{"compound": "Ir(C2H4)Cp adsorbed on Ir(211) precovered with 4.4 CO per nm²", "system": "1.82 nm² cell", "method": "rev-vdW-DF2", "net charge of the adsorbed species by Bader analysis [e]": 0.00, "adsorbate-induced work function change [eV]": -0.66, "harmonic ν_max of the adsorbate [cm^-1]": 3133}
{"compound": "WCl5 adsorbed on bare Ni(111)", "system": "coverage 1.20 per nm², intact", "method": "r²SCAN+rVV10", "net charge of the adsorbed species by Bader partitioning [e]": -0.93, "work function shift upon adsorption [eV]": 0.57, "size of the Hirshfeld-partitioned spin moment on the adsorbed species [Bohr magnetons]": 1.18}
{"compound": "CH₂C(C)CH on η2-CuAl(001), Al/Cu termination, axes chosen so that b < c < a", "method": "rev-vdW-DF2", "net charge of the adsorbed species by Bader analysis [e]": -2.55, "ΔΦ upon adsorption (1 adsorbate per 1.23 nm²) [eV]": 0.32, "harmonic ν_max of the adsorbate [cm^-1]": 3042}
{"compound": "CHCHCHCHC adsorbed on Si-terminated Mo5Si3(110)", "method": "rev-vdW-DF2", "net charge of the adsorbed species by Bader analysis [e]": -2.42, "ΔΦ upon adsorption (1 adsorbate per 1.01 nm²) [eV]": -0.51, "harmonic ν_max of the adsorbate [cm^-1]": 3068}
{"compound": "HBr on Cu(100)-c(2×2)-Cl (0.5 ML Cl in fourfold hollows)", "system": "coverage 0.99 per nm², intact", "method": "r²SCAN+rVV10", "net charge of the adsorbed species by Bader partitioning [e]": 0.00, "work function shift upon adsorption [eV]": 0.25}
{"compound": "Rh(acac)3 adsorbed on Rh(211) precovered with 1.1 acac per nm²", "system": "1.78 nm² cell, acac: acetylacetonate", "method": "rev-vdW-DF2", "net charge of the adsorbed species by Bader analysis [e]": -0.25, "adsorbate-induced work function change [eV]": -1.07, "harmonic ν_max of the adsorbate [cm^-1]": 3110}
{"compound": "Cp adsorbed on Si-terminated NiSi2(111) precovered with 7.8 O per nm²", "system": "1.15 nm² cell", "method": "rev-vdW-DF2", "remark": "the layer has a lower arrangement that the search missed; the search may have missed a lower arrangement of the layer; may include a further rebuilding of the surface", "net charge of the adsorbed species by Bader analysis [e]": -0.97, "adsorbate-induced work function change [eV]": -0.52, "harmonic ν_max of the adsorbate [cm^-1]": 3141}
{"compound": "HfH(cyclo[CCHCHCHCH])(NH) adsorbed on Hf/N-terminated HfN(100)", "method": "rev-vdW-DF2", "net charge of the adsorbed species by Bader analysis [e]": -0.99, "ΔΦ upon adsorption (1 adsorbate per 1.03 nm²) [eV]": 0.37, "harmonic ν_max of the adsorbate [cm^-1]": 3444}